DFT results

compound & system & theory & remark & result \\
\hline
AlN (0001) face with adsorbed fluorine (F/top-layer Al atomic ratio = 0.75) & surface F atom (bonded to Al; 0.1 Å below the adsorbate-free surface's top heavy atom; one of 4 alike) beside intact adsorbed Hf(NMe2)4, θ = 1.00 nm⁻² & r²SCAN+rVV10 & the slab has an unscreened polarization field; partly dissociated, with a bond stretched by over 18%; a bond of the surface opens & bond length F-Al 1.66 Å \\
β-Si3N4(0001) with 6.0 F and 6.0 NH per nm² & surface F atom (bonded to Al of the adsorbate; accepting an H bond from N; 1.5 Å above the adsorbate-free surface's top heavy atom) beside reacted AlEt3 (split into C4H10AlF (with F from the slab, on F) and C2H5 (on Si)), coverage 0.67 per nm² & r²SCAN+rVV10 & other products may be lower & bond length F-Al (to the adsorbate) 1.68 Å; hydrogen-bond length from H to its acceptor (accepted from N) 2.03 Å \\